When a Ba-on-Hf substitution (Ba_Hf) in monoclinic HfO2 (total magnetic moment 1 μB for q = +1 and 0 μB for q = 0) is calculated with r2SCAN meta-GGA (remark: such values missed their lab check), the effective phonon energy at charge +1, +1/0 configuration coordinate is 24 meV, the reorganisation energy λ for q = 0, starting at the q = +1 equilibrium geometry is 1.15 eV, the S (q = 0, from the q = +1 geometry) is 31, the effective phonon energy at charge 0, +1/0 configuration coordinate is 31 meV and the emission bandwidth at 0 K for electron capture by a center of charge +1 is 0.57 eV.